With DFT-PBEsol, we obtain for Cu1 Sb1 Se1 Te1 (#160) a bulk modulus B of 62 GPa.
Calculations on Be3 Pd2 Si1 (#194) with DFT-r2SCAN yield a bulk modulus B of 176 GPa.
Calculations on potassium metaantimonate (#148) with DFT-r2SCAN yield a bulk modulus B of 77 GPa.
With r²SCAN+rVV10, we obtain for Cl5 Hg2 Tl1 (#11) a bulk modulus B of 18 GPa.
With DFT-r2SCAN, we obtain for In1 Mg1 Rh1 (#43) a bulk modulus B of 111 GPa.
Calculations on oxygen difluoride (#44) with r²SCAN+rVV10 yield a bulk modulus B of 9 GPa.
With r²SCAN+U, we obtain for Cu4 Gd4 La4 O20 Ti1 Zr1 (#2) a bulk modulus B of 143 GPa.
With DFT-r2SCAN, we obtain for Bi7 H2 Ta1 (#12) a bulk modulus B of 30 GPa.
Calculations on B2 Be1 O14 Si3 Sr4 (#1) with DFT-r2SCAN yield a bulk modulus B of 124 GPa.
Calculations on TiV2O3 (P-3m1) with DFT-r2SCAN yield a bulk modulus B of 195 GPa.
With r²SCAN+U, we obtain for Ni3GeO6 (R-3) a bulk modulus B of 214 GPa.
Calculations on B1 Be1 Ga1 O4 (#82) with DFT-r2SCAN yield a bulk modulus B of 173 GPa.